Simulation summary

- trigonal HfS2Se2Ti (P-3m1): r²SCAN+D3(BJ) a-axis lattice constant 3.588 Å, c 11.86 Å, theoretical density 5.631 g/cc, average nearest-neighbor distance 2.547 Å, average distance from Ti to its 6 nearest neighbors 2.462 Å
- orthorhombic BiPO4 (bismuth(III) phosphate) (Cmcm): r²SCAN a-axis lattice constant 6.994 Å, lattice parameter b 6.399 Å, c 7.202 Å, theoretical density 6.264 g/cc, average nearest-neighbor distance 1.681 Å, shortest O–X distance (X in the first shell) 1.532 Å; vs lab value: BiPO4 (P21/m): density = 6.323 g/cm³